First-principles data

Q: What does HSE06 hybrid DFT give for Na$_{2}$UO$_{4}$ (space group Cmmm, no. 65)?
A: The energy of formation is -2.7 eV per atom.
When Na2UO4 (β) is measured, the formation enthalpy is -1884.6 kJ/mol (298.15 K, solution calorimetry).

Task: estimate the BLYP result for LaAlH$_{6}$ (space group R-3m, no. 166).
Answer: energy of formation -0.3 eV per atom

Task: estimate the DFT-LDA result for ordered Mg$_{0.25}$Cd$_{0.75}$Se$_{0.25}$S$_{0.25}$Te$_{0.5}$ (space group Cm, no. 8) (remark: doubtful: it includes the strain energy of another functional's geometry).
Answer: energy of formation -0.6 eV per atom

Task: estimate the DFT (PBEsol) result for Tl$_{2}$MnSiS$_{4}$ (space group I-42m, no. 121).
Answer: energy of formation -0.5 eV per atom

Task: estimate the r2SCAN meta-GGA result for Pt3Ni4Cu (space group I4/mmm) (remark: doubtful).
Answer: energy of formation -0.1 eV per atom

Task: estimate the SevenNet-l3i5 (machine-learned potential) result for NaLi$_{2}$Ba$_{3}$SbBi$_{2}$ (space group Imm2, no. 44).
Answer: energy of formation -0.8 eV per atom

Task: estimate the DFT (PBEsol) result for Ru$_{3}$NiGa$_{2}$ (space group P-3m1, no. 164).
Answer: energy of formation -0.1 eV per atom

Q: What does DFT (PBEsol) give for W$_{3}$GaC$_{2}$ (space group P6$_{3}$/mmc, no. 194)?
A: The energy of formation is 0.1 eV per atom.

Q: What does PET-MAD-S 1.6 (machine-learned potential) give for BaCaHgAs$_{2}$ (space group Cmc2$_{1}$, no. 36)?
A: The energy of formation is -1.1 eV per atom.

Task: estimate the optB88-vdW result for Cl6Cs3Rh (space group R-3) (remark: doubtful: it includes the strain energy of another functional's geometry).
Answer: energy of formation -1.9 eV per atom

Q: What does r²SCAN+D3(BJ) give for V2Te9 (space group C2/c)?
A: The energy of formation is -0.2 eV per atom.

Q: What does DFT (PBEsol) give for Sc$_{3}$Y$_{2}$Ga$_{2}$N$_{7}$ (space group R3m, no. 160)?
A: The energy of formation is -1.4 eV per atom.

Task: estimate the DFT (PBEsol) result for Pd$_{2}$HfGe$_{2}$ (space group I4/mmm, no. 139).
Answer: energy of formation -0.5 eV per atom

Q: What does r2SCAN meta-GGA give for Ba$_{2}$SrCoSe$_{6}$ (space group Fm-3m, no. 225)?
A: The energy of formation is -1.2 eV per atom.

Q: What does PET-OMat-S (machine-learned potential) give for LaCoIrAsP (space group C222)?
A: The energy of formation is -0.8 eV per atom.

Task: estimate the MACE-MPA-0 (machine-learned potential) result for K$_{2}$CP$_{2}$ (space group C2/m, no. 12).
Answer: energy of formation -0.1 eV per atom

Q: What does DFT-LDA give for LaNi$_{4}$In (space group Cmmm, no. 65) (remark: doubtful: it includes the strain energy of another functional's geometry)?
A: The energy of formation is -0.3 eV per atom.

Q: What does SevenNet-0+D3(BJ) (machine-learned potential) give for CO$_{2}$ (space group Pbcn, no. 60)?
A: The energy of formation is -1.3 eV per atom.

Q: What does MACE-MPA-0 (machine-learned potential) give for Fe$_{2}$NiSn (space group P4/mmm, no. 123)?
A: The energy of formation is 0.0 eV per atom.

Q: What does DFT (PBEsol) give for Mn$_{3}$Ir$_{4}$Ga (space group Pmmm, no. 47) (remark: doubtful)?
A: The energy of formation is -0.3 eV per atom.

Task: estimate the vdW-DF2 result for Cu5Ge (space group C2/m).
Answer: energy of formation 0.1 eV per atom

Q: What does PET-OMat-S (machine-learned potential) give for VCu$_{3}$ (space group Pmmn, no. 59)?
A: The energy of formation is 0.1 eV per atom.

Q: What does DFT-LDA give for W$_{4}$IrRhAl$_{6}$ (space group P-3m1, no. 164) (remark: doubtful: it includes the strain energy of another functional's geometry)?
A: The energy of formation is -0.3 eV per atom.

Task: estimate the PET-MAD-S 1.6 (machine-learned potential) result for NbAsP (space group P2/c, no. 13).
Answer: energy of formation -0.7 eV per atom